First-principles data

Formula; Case; Functional; Remark; Initial-state ΔBE(O 1s) vs. the O mean in the defect-free film [eV]; Initial-state O 1s core-level binding energy shift relative to the same atom in the defect-free structure [eV]
a-InGaZnO4; "O atom (of a hydroxyl; neighbours Zn at 1.98 Å (which has 4 O), In at 2.32 Å (6 O), In at 2.37 Å (7 O); H at 0.990 Å; 0.99 Å from the defect) at interstitial H (charge -1; as a hydroxyl; nearest metals In at 2.6 Å, Zn at 2.6 Å, Ga at 2.7 Å, In at 2.7 Å and In at 2.7 Å)"; r2SCAN; "not checked against measurements; a learned potential made the glass; metals trap two of the electrons, and in HSE06 such forms are almost never as stable as charge +1; without the cell's charged background, about 0.2 eV higher per unit of positive charge; with the core hole its sign may differ"; -0.38; -0.80